a Ga vacancy with added 2 H near the interface of Al2O3 on GaN(0001) (3.4 Å into the GaN from interface 1, the Ga face, (0001), of GaN against Al2O3) was studied in HSE06 hybrid DFT (remark: one site in one model; a metastable level; includes a wider rearrangement of the stack; an unsure charge correction; this method missed its lab check), where its transition level above valence band of GaN (+5/+4) equals 0.51 eV.
SiO$_{2}$/GaN(1$\bar{1}$00) interface with a nearby nitrogen vacancy (6.2 Å deep in GaN, measured from interface 1, 4-fold coordinated by Ga) was studied in r2SCAN meta-GGA (remark: one site in one model; the same calculation in HSE06 missed its lab check), where its transition level above valence band of GaN (+1/0) equals 2.27 eV.